{"formula": "rhombohedral bismuth", "sg": "#166", "expt.": "a = 4.55 Å (hexagonal axes)", "xc": "RPBE", "unit-cell edge length a [Å]": 4.598, "c [Å]": 12.833}
{"formula": "cubic zinc chromite", "sg": "#227", "xc": "r2SCAN+rVV10", "spin contribution to the Cr magnetic moment [μB]": 2.39}